RhAl [Pm-3m], N trapped at a vacancy of Rh
functional: PBEsol on rescaled r2SCAN geometries
remark: not checked against measurements
log10 of the vacancies per host atom needed to trap half of the N (100 °C): -30.9
log10 of the vacancies per host atom needed to trap half of the N (400 °C): -17.2
log10 of the vacancies per host atom needed to trap half of the N (800 °C): -10.9

methylated a-SiO2 (SiOCH model) with 2.8 Si-CH3 and 1.4 OH per nm², triethylaluminium adsorbed, 1.45 nm² cell
functional: HSE06-D3(BJ)//r2SCAN+rVV10
remark: not checked against measurements; one patch of a glass that a learned potential made; the slab may have a lower form
molecular adsorption energy (negative if bound): -1.16 eV

Hf0.5Zr0.5O2:Sc (6.25 cat%) in the monoclinic P21/c phase with compensating V_O on 1.56% of sites, clamped to the polar phase's (111) plane at 0% biaxial strain, in its own lowest orientation, one quasi-random Hf15Zr15Sc2O63 cell
functional: HSE06 on r2SCAN+rVV10 geometries
remark: not checked against measurements; the monoclinic phase is strongly distorted
highest filled level relative to the polar Pca21 film's (aligned at the anions): -0.17 eV
lowest empty level relative to the polar Pca21 film's (aligned at the anions): 0.16 eV

gas-phase ion-pair formation e⁻ + MoCp2H → MoCpH⁺ + Cp⁻ + e⁻
functional: PBE0-D3(BJ)//ωB97X-D3(BJ)
remark: not checked against measurements
thermochemical threshold energy at 0 K: 9.43 eV